{"formula": "rhombohedral Cd₄S₂SeTe", "sg": "R3m, No. 160", "xc": "vdW-DF-cx", "volume [Å³/atom]": 28}
{"formula": "rhombohedral InB₃As₄", "sg": "R3m, No. 160", "case": "at 10 GPa", "xc": "r2SCAN meta-GGA", "remark": "without LO-TO splitting", "top optical phonon [cm-1]": 740}
{"formula": "tetragonal In₃Hg₂Li₃Te₈", "sg": "P-4, No. 81", "xc": "r²SCAN+rVV10+SOC", "remark": "doubtful: it includes the strain energy of another functional's geometry", "energy of formation [eV/atom]": -0.6}
{"formula": "monoclinic SnCdNa₂Se₂S₂", "sg": "C2, No. 5", "xc": "MACE-MPA-0 (machine-learned potential)", "energy of formation [eV/atom]": -0.8}
{"formula": "Fe2CoPtNi2", "sg": "P4mm", "case": "-1.6% biaxial strain in the (110) plane", "xc": "PET-OMat-S (machine-learned potential)", "lowest optical phonon at the zone centre (negative if imaginary) [cm⁻¹]": 76.36}
{"formula": "BiSbTe3", "sg": "C2/m", "xc": "MACE-MPA-0+D3(BJ) (machine-learned potential)", "highest zone-centre vibration of the computed cell [cm⁻¹]": 171.6, "energy of mixing from Sb2Te3 and Bi2Te3 in the P-3m1 structure [meV/atom]": 0.939}
{"formula": "ScNiAs", "sg": "F-43m", "case": "on the lattice of ScPdAs", "xc": "DFT (PBEsol)", "largest spin moment on one atom [μB]": 0.000}
{"formula": "trigonal SnRu₂MnSc₂", "sg": "P-3m1, No. 164", "xc": "MACE-MPA-0 (machine-learned potential)", "volume [Å³/atom]": 17}
{"formula": "cubic Ti₃As₄", "sg": "I-43d, No. 220", "xc": "SG4", "calculated band gap [eV]": 0.0}
{"formula": "Sn2Si3C4Ge", "sg": "R3m", "case": "at 3 GPa", "xc": "HSE06 hybrid DFT", "calculated band gap [eV]": 0.0}
{"formula": "Sc3Zn2Ga", "sg": "P-3m1", "case": "-1.6% biaxial strain in the (0001) plane", "xc": "r2SCAN meta-GGA", "volume [Å³/atom]": 18}
{"formula": "orthorhombic ZrMgN₂", "sg": "Pnma, No. 62", "case": "on the lattice of MgTiN2", "xc": "HSE06 hybrid DFT", "calculated smallest direct gap [eV]": 2.362}
{"formula": "hexagonal CuPtLa₂Ge₂", "sg": "P-6m2, No. 187", "xc": "SOGGA", "density of states within about 0.2 eV of the Fermi level [states/eV per atom]": 0.689}
{"formula": "tetragonal PtNiRh₄La₂B₂", "sg": "I4/mmm, No. 139", "xc": "r²SCAN-L", "energy of formation [eV/atom]": -0.7}
{"formula": "Sc2ZnGeO6", "sg": "R3", "xc": "r2SCAN meta-GGA", "energy of formation [eV/atom]": -2.8}
{"formula": "ZnSeF", "sg": "C2", "case": "+2.4% biaxial strain in the (001) plane, other dimensions held", "xc": "HSE06 hybrid DFT", "calculated smallest direct gap [eV]": 2.946, "energy relative to the unstrained cell [meV/atom]": 4.390, "mean in-plane stress, positive in tension [GPa]": 1.235}